With r²SCAN, we obtain for C12Hf6KO6RbTi9 (space group P312) (face: (1 1 -4)) (remark: with most of the surface rearranged) an area fraction of {11−4} facets in the Wulff shape of 38 %.